r²SCAN gives CsCl-type RbBr (110) (slab thickness = 17.3 Å) an ionization potential of 5.51 eV.

r²SCAN gives ordered Mg0.25Cd0.75S (010) in P21/m, #11 (slab thickness = 9.5 Å) an ionization potential of 5.04 eV.

LDA predicts that a sheet of In2Ga2S3Te in Cm (1 layer) has an ionization potential of 5.59 eV.

PBEsol predicts that the (11-20) surface of wurtzite GaAs in P63mc (8.0 Å film) has an ionization potential of 5.23 eV. When GaAs (F-43m) is measured, the ionisation energy is 5.56 eV.

LDA gives a sheet of VReS3Te in Pmn21, #31 (N = 2 layers) (remark: doubtful) an ionization potential of 4.04 eV.

PBE+D3(BJ) predicts that a sheet of 1T-HfSe2 in P-3m1, #164 (N = 2 layers) has an ionization potential of 5.44 eV.

PW91 predicts that wurtzite-derived MgGeN2 (100) (slab thickness = 8.3 Å) has an ionization potential of 4.64 eV.

r²SCAN+D3(BJ) predicts that a sheet of InTe in P-6m2, #187 (1L) has an ionization potential of 5.67 eV.